crystal  case  method  remark  result
*SiHBr3 → *SiBr3 + *H on Mo5Si3(110) (Si-terminated)  -  harmonic transition-state theory on rev-vdW-DF2  this method missed its lab check on barriers; the saddle is mainly another motion than the bond's breaking  log10 of the forward rate coefficient in s⁻¹ at 200 °C 11.8; log10 of the forward rate coefficient in s⁻¹ at 300 °C 11.9; log10 of the forward rate coefficient in s⁻¹ at 400 °C 12.0; log10 of the backward rate constant in site⁻¹ s⁻¹ at 300 °C and unit coverages 0.1; log10 of the probability of reaction per surface impingement from the gas at 300 °C -0.5
surface reaction Rh(hfac)(CO)2* -> Rh(CF3C(O)CC(CF3)O)(CO)2* + H* over the (211) facet of Rh precovered with 4.5 Si per nm²  1.78 nm² cell, hfac: hexafluoroacetylacetonate  harmonic transition-state theory on RPBE//rev-vdW-DF2  may be too fast, as any rise to the separated fragments isn't counted  log10 of the forward rate coefficient in s⁻¹ at 200 °C 4.0; log10 of the forward rate coefficient in s⁻¹ at 300 °C 5.5; log10 of the forward rate coefficient in s⁻¹ at 400 °C 6.6; log10 of the probability of reaction per surface impingement from the gas at 300 °C -10.5
breakup of surface-bound CH3CHCHC into an adsorbed CH3CCHC fragment and one hydrogen adatom on the scandium/silicon-terminated (010) face of ScSi (c the shortest axis, b the longest)  -  harmonic transition-state theory on optB88-vdW//rev-vdW-DF2  the same calculation in rev-vdW-DF2 missed its lab check on barriers  log10 of the forward rate coefficient in s⁻¹ at 200 °C 5.4; log10 of the forward rate coefficient in s⁻¹ at 300 °C 6.6; log10 of the forward rate coefficient in s⁻¹ at 400 °C 7.5; log10 of the backward rate constant in site⁻¹ s⁻¹ at 300 °C and unit coverages 4.1
decomposition of chemisorbed or physisorbed CHCCHC to surface-bound CCHCC and H on Al/Ru-terminated RuAl(110)  -  harmonic transition-state theory on RPBE//rev-vdW-DF2  -  log10 of the forward rate coefficient in s⁻¹ at 200 °C 5.5; log10 of the forward rate coefficient in s⁻¹ at 300 °C 6.8; log10 of the forward rate coefficient in s⁻¹ at 400 °C 7.8; log10 of the backward rate constant in site⁻¹ s⁻¹ at 300 °C and unit coverages 6.2
CH3NH* → CH2NH* + H* on Si-terminated HfSi(210) (b < c < a)  -  harmonic transition-state theory on r2SCAN+rVV10//rev-vdW-DF2  the same calculation in rev-vdW-DF2 missed its lab check on barriers  log10 of the forward rate coefficient in s⁻¹ at 200 °C 4.2; log10 of the forward rate coefficient in s⁻¹ at 300 °C 5.8; log10 of the forward rate coefficient in s⁻¹ at 400 °C 6.9; log10 of the backward rate constant in site⁻¹ s⁻¹ at 300 °C and unit coverages 6.5
MoSi2(110) surface step MoOCl4(a) → MoCl4(a) + O(a) (tetragonal phase, Mo/Si-terminated)  -  harmonic transition-state theory on rev-vdW-DF2  this method missed its lab check on barriers; it probably has a faster way to split  log10 of the forward rate coefficient in s⁻¹ at 200 °C 5.3; log10 of the forward rate coefficient in s⁻¹ at 300 °C 6.6; log10 of the forward rate coefficient in s⁻¹ at 400 °C 7.6; log10 of the backward rate constant in site⁻¹ s⁻¹ at 300 °C and unit coverages -0.4; log10 of the probability of reaction per surface impingement from the gas at 300 °C 0.0
the reaction cyclo[C(CH)CCCHCH]* → cyclo[CCCCHCH]* + CH* on Al-terminated D023-ZrAl3(110)  -  harmonic transition-state theory on optB88-vdW//rev-vdW-DF2  the same calculation in rev-vdW-DF2 missed its lab check on barriers  log10 of the forward rate coefficient in s⁻¹ at 200 °C -3.7; log10 of the forward rate coefficient in s⁻¹ at 300 °C -0.7; log10 of the forward rate coefficient in s⁻¹ at 400 °C 1.4; log10 of the backward rate constant in site⁻¹ s⁻¹ at 300 °C and unit coverages 2.2
reaction CuCl* → Cu* + Cl* on Al-terminated θ-CuAl2(001) precovered with 19.2 H per nm²  supercell area of 1.46 nm²  harmonic transition-state theory on rev-vdW-DF2  this method missed its lab check on clean surfaces' barriers; the barrier may be too high, as the path starts above the reactants' lowest state; the saddle has no imaginary mode on a rigid slab; the surface itself rearranges; the layer rearranges into a higher form than its reference, and a lower one may exist; the saddle is mainly another motion than the bond's breaking  log10 of the forward rate coefficient in s⁻¹ at 200 °C 5.0; log10 of the forward rate coefficient in s⁻¹ at 300 °C 6.2; log10 of the forward rate coefficient in s⁻¹ at 400 °C 7.1; log₁₀ of the reaction probability per gas-surface collision at 300 °C, without blocking by the layer 0.0
(CH3)2NNH2* → N(CH3)2* + NH2* on PF3-precovered Mo(110) (3.6 PF3/nm²)  supercell area of 1.12 nm²  harmonic transition-state theory on RPBE//rev-vdW-DF2  may be too fast, as any rise to the separated fragments isn't counted  log10 of the forward rate coefficient in s⁻¹ at 200 °C 9.5; log10 of the forward rate coefficient in s⁻¹ at 300 °C 10.2; log10 of the forward rate coefficient in s⁻¹ at 400 °C 10.7
conversion of the ring species cyclo[CH2CH2CH2CH2CH]* to cyclo[CH2CH2CH2CHCH]* with release of H* onto Hf/N-terminated HfN(100)  -  harmonic transition-state theory on rev-vdW-DF2  this method missed its lab check on barriers  log10 of the forward rate coefficient in s⁻¹ at 200 °C 3.7; log10 of the forward rate coefficient in s⁻¹ at 300 °C 5.4; log10 of the forward rate coefficient in s⁻¹ at 400 °C 6.5; log10 of the backward rate constant in site⁻¹ s⁻¹ at 300 °C and unit coverages 5.9
elementary step Si3H8* → SiH3SiH2* + SiH3* over the Si termination of NiSi2(111) in the presence of preadsorbed nickel (15.6 atoms/nm²)  supercell area of 1.15 nm²  harmonic transition-state theory on r2SCAN+rVV10//rev-vdW-DF2  the same calculation in rev-vdW-DF2 missed its lab check on clean surfaces' barriers; an adsorbate has partly split; it may split as it lands; the barrier may be far too high, as the path may not begin at the reactant's lowest pose; the saddle is mainly another motion than the bond's breaking  log10 of the forward rate coefficient in s⁻¹ at 200 °C 5.4; log10 of the forward rate coefficient in s⁻¹ at 300 °C 6.7; log10 of the forward rate coefficient in s⁻¹ at 400 °C 7.7
decomposition of surface-bound W((CH3)3CN) to adsorbed W and adsorbed (CH3)3CN on tungsten (110)  -  harmonic transition-state theory on RPBE//rev-vdW-DF2  a bond is so stretched that an adsorbate may be little more than its pieces; a ligand is bound by another atom than usual  log10 of the forward rate coefficient in s⁻¹ at 200 °C 5.0; log10 of the forward rate coefficient in s⁻¹ at 300 °C 6.4; log10 of the forward rate coefficient in s⁻¹ at 400 °C 7.3
reaction IrO(EtCp)* → IrO* + (EtCp)* on Ir(211)  -  harmonic transition-state theory on optB88-vdW//rev-vdW-DF2  the same calculation in rev-vdW-DF2 missed its lab check on barriers; an adsorbate's ring lies on the surface, and has nearly left its metal; no saddle, as the path falls straight to the products  log10 of the forward rate coefficient in s⁻¹ at 200 °C 11.7; log10 of the forward rate coefficient in s⁻¹ at 300 °C 11.8; log10 of the forward rate coefficient in s⁻¹ at 400 °C 11.9
reaction Co(tmeda)Cl2* → Co(CH3N(CH3)CH2CHN(CH3)CH3)Cl2* + H* on Co(0001)  tmeda: tetramethylethylenediamine  harmonic transition-state theory on r2SCAN+rVV10//rev-vdW-DF2  the same calculation in rev-vdW-DF2 missed its lab check on barriers; a bond is so stretched that an adsorbate may be little more than its pieces; its magnetic state may differ from rev-vdW-DF2's; the barrier may be far too high, as the path may not begin at the reactant's lowest pose; it probably has a faster way to split; further bonds break past the saddle  log10 of the forward rate coefficient in s⁻¹ at 200 °C -21.6; log10 of the forward rate coefficient in s⁻¹ at 300 °C -15.7; log10 of the forward rate coefficient in s⁻¹ at 400 °C -11.6
the reaction Zr(CH3)* + H* → Zr* + CH4* on Si-terminated ZrSi2(021) (axes c < a < b)  -  harmonic transition-state theory on optB88-vdW//rev-vdW-DF2  the same calculation in rev-vdW-DF2 missed its lab check on barriers; only an estimate, as no saddle converged  log₁₀(k1/s⁻¹), forward step, per site with θ = 1 for each adsorbed reactant, T = 200 °C 1.4; log₁₀(k1/s⁻¹), forward step, per site with θ = 1 for each adsorbed reactant, T = 300 °C 3.3; log₁₀(k1/s⁻¹), forward step, per site with θ = 1 for each adsorbed reactant, T = 400 °C 4.6; log10 of the backward rate constant in site⁻¹ s⁻¹ at 300 °C and unit coverages 5.6
CH3C(CH2)NCH* → CH2C(CH2)NCH* + H* on the Ni/Si-terminated NiSi(010) surface (lattice parameters b < a < c)  -  harmonic transition-state theory on rev-vdW-DF2  this method missed its lab check on barriers  log10 of the forward rate coefficient in s⁻¹ at 200 °C 4.0; log10 of the forward rate coefficient in s⁻¹ at 300 °C 5.5; log10 of the forward rate coefficient in s⁻¹ at 400 °C 6.6; log10 of the backward rate constant in site⁻¹ s⁻¹ at 300 °C and unit coverages 5.8